Calculated properties

With HSE06, we obtain for the (0 1 0) face of MnPRh [Pnma] (film thickness 5.4 Å) (remark: doubtful: it includes the strain energy of another functional's geometry) a γ_surf of 1.65 J/m².
With r2SCAN, we obtain for the (1 1 0) face of Fe5TaTi4 [P4/mmm] (film thickness 8.3 Å) (remark: doubtful) a γ_surf of 2.39 J/m².
With HSE06, we obtain for the (10-10) face of GaSn2Y6 [P-62m] (film thickness 14.2 Å) (remark: doubtful: it includes the strain energy of another functional's geometry) a γ_surf of 1.02 J/m².
Calculations on the (1 0 0) face of B2CRh2Y [I4/mmm] (film thickness 5.6 Å) with r²SCAN+SOC yield a γ_surf of 2.11 J/m².
With MS-B86bl, we obtain for the (0 0 1) face of HfIn2 [I41/amd] (film thickness 13.4 Å) (remark: doubtful: it includes the strain energy of another functional's geometry) a γ_surf of 1.18 J/m².
With GAM, we obtain for the (0 1 0) face of Cr2V3W3 [Immm] (film thickness 4.3 Å) (remark: doubtful: it includes the strain energy of another functional's geometry) a γ_surf of 3.68 J/m².
With r²SCAN+SOC, we obtain for the (11-20) face of C4Si2TiW [P3m1] (film thickness 7.9 Å) (remark: doubtful: it includes the strain energy of another functional's geometry) a γ_surf of 2.20 J/m².
With PBEsol, we obtain for the (11-20) face of BiLuO3 [R3c] (film thickness 11.8 Å) a γ_surf of 1.07 J/m².
Calculations on the (1 0 0) face of layered antiperovskite I2Na4O (film thickness 11.6 Å) with PBEsol yield a γ_surf of 0.28 J/m².
With r2SCAN, we obtain for the (1 1 0) face of FeZn2 [I4/mmm] (film thickness 3.6 Å) a γ_surf of 1.43 J/m².
Calculations on the (1 0 0) face of AuTa5 [Cmmm] (film thickness 6.9 Å) with MS-B86bl (remark: doubtful: it includes the strain energy of another functional's geometry) yield a γ_surf of 2.73 J/m².
Calculations on the (101) surface of V8Sn [I4/mmm] (11.5 Å film) with LDA (remark: doubtful: it includes the strain energy of another functional's geometry) yield a γ_surf of 2.63 J/m².
With r2SCAN, we obtain for the (11-20) surface of InAu2Sb [R-3m] (10.4 Å film) a γ_surf of 0.66 J/m².
Calculations on the (1 0 0) face of N5Ti4 [I4/m] (film thickness 9.9 Å) with PET-OMAD-S (machine-learned potential) yield a γ_surf of 1.72 J/m².
Calculations on the (10-11) surface of Au7Ag6 [R-3m] (9.3 Å film) with EAM (force field) yield a γ_surf of 0.90 J/m².
With PBEsol, we obtain for the (0 0 1) face of Ga5Ir6Ni [Immm] (film thickness 12.7 Å) a γ_surf of 1.56 J/m².